DFT results

## CaSb2O6 in C2/m
HSE06 results
calculated E$_g$: 3.61 eV
observed: CaSb2O6 (layered structure, P-31m): band gap = 3.6 eV

## Cs$_2$SnCl$_2$I$_2$ in I4/mmm, +1.6% biaxial (100) strain at constant perpendicular cell length
HSE06 results
remark: without LO-TO splitting
highest Γ-point phonon frequency: 112 cm-1

## RbLiZnF$_6$ in P312, uniaxial strain ∥ [0001]: +1.5%, transverse dimensions constant
LDA results
remark: doubtful: the average over energy may be far from the value at the Fermi level itself, and can even change the other way
electronic density of states near the Fermi level (within about 0.2 eV): 1.243 states/eV per atom

## cubic BaF2 in Fm-3m, +1.6% biaxial strain in the (110) plane, other dimensions held
optB88-vdW results
ΔE vs. the undeformed cell: 3.396 meV/atom
mean in-plane normal stress in the tension-positive convention: 2.029 GPa

## Zr2V2W3 in R-3m
r²SCAN results
calculated E$_g$: 0.00 eV

## BrCl in Cmcm
rVV10 results
remark: doubtful: it relaxed to a cell whose proportions differ from the given one's by over 8%; without LO-TO splitting
highest Γ-point phonon frequency: 259 cm-1

## MgZnIn in F-43m
PBEsol results
volume: 21.3 Å³/atom

## CsGaNH in P3m1
r²SCAN+D4 results
hole effective mass (harmonic mean over directions): 0.598 m_e

## Bi$_2$S$_2$Te in C2/m, uniaxial strain ∥ [100]: +1.5%, transverse dimensions constant
rVV10 results
remark: doubtful: it relaxed to a cell whose proportions differ from the given one's by over 8%
calculated smallest direct gap: 0.906 eV

## ZrSn$_2$S$_4$Se$_2$ in P3m1
PET-OMat-S+D3(BJ) (machine-learned potential) results
wavenumber of the lowest-lying optical phonon at the Brillouin zone centre (negative if imaginary): 24.47 cm-1

## CsKSe in R-3m
HSE06 results
calculated smallest direct gap: 2.961 eV

## TiMo$_5$ in Cmmm
optPBE-vdW results
electronic density of states near the Fermi level (within about 0.2 eV): 0.603 states/eV per atom